SrFe12O19 (space group P63/mmc)
functional: PBE+U
ω_max(Γ) with LO-TO splitting: 676 cm⁻¹

MgFe2O4 (space group Imma)
functional: r2SCAN+U, harmonic
remark: with Born charges and ε∞ in PBEsol+U
ω_max(Γ) with LO-TO splitting: 703 cm⁻¹

thiospinel zinc thiochromite
functional: DFT-PBEsol
ω_max(Γ) with LO-TO splitting: 389 cm⁻¹

Nb2CAs MAX phase (space group P63/mmc)
functional: DFT-PBEsol
remark: the same as without the splitting, since it is a metal in PBEsol
ω_max(Γ) with LO-TO splitting: 627 cm⁻¹

Ta4AlC3 (space group P63/mmc)
functional: HSEsol
remark: the same as without the splitting, since it is a metal in HSEsol
ω_max(Γ) with LO-TO splitting: 714 cm⁻¹

KNb3O8 (space group Cmcm)
functional: DFT-r2SCAN
ω_max(Γ) with LO-TO splitting: 1002 cm⁻¹

B1 lithium chloride
functional: PBE0
ω_max(Γ) with LO-TO splitting: 397 cm⁻¹
zone-center LO phonon frequency: 397 cm⁻¹
expt.: zone-centre LO phonon = 398 cm⁻¹ (derived from TO frequency and measured dielectric constants, Lyddane-Sachs-Teller relation)

orthorhombic SnZrS3 (space group Pnma)
functional: DFT-r2SCAN
ω_max(Γ) with LO-TO splitting: 334 cm⁻¹

YbTe (space group Fm-3m)
functional: rev-vdW-DF2
remark: the same as without the splitting, since it is a metal in rev-vdW-DF2
ω_max(Γ) with LO-TO splitting: 120 cm⁻¹
expt.: zone-centre LO phonon = 145 cm⁻¹ (IR)

rock salt lead telluride (space group Fm-3m)
functional: r2SCAN+rVV10
ω_max(Γ) with LO-TO splitting: 119 cm⁻¹
zone-center LO phonon frequency: 119 cm⁻¹
expt.: zone-centre LO phonon = 114 cm⁻¹ (NaCl type, 300 K)

Cu2ZnSnSe4 (space group I-42m)
functional: vdW-DF2
remark: the same as without the splitting, since it is a metal in vdW-DF2
ω_max(Γ) with LO-TO splitting: 191 cm⁻¹

T′-Nd2CuO4 (space group I4/mmm)
functional: HSE06+D3
ω_max(Γ) with LO-TO splitting: 636 cm⁻¹

zinc blende boron arsenide
functional: revPBE
ω_max(Γ) with LO-TO splitting: 674 cm⁻¹
zone-center LO phonon frequency: 674 cm⁻¹
expt.: zone-centre LO phonon = 714 cm⁻¹ (zinc blende, Raman scattering)

AlNb2C MAX phase
functional: vdW-DF-cx
remark: the same as without the splitting, since it is a metal in vdW-DF-cx
ω_max(Γ) with LO-TO splitting: 649 cm⁻¹

scheelite-type calcium molybdate
functional: DFT-HSE06
ω_max(Γ) with LO-TO splitting: 943 cm⁻¹

rock-salt NaF (space group Fm-3m)
functional: r2SCAN+D3
ω_max(Γ) with LO-TO splitting: 430 cm⁻¹
zone-center LO phonon frequency: 430 cm⁻¹
expt.: zone-centre LO phonon = 422 cm⁻¹ (single crystal)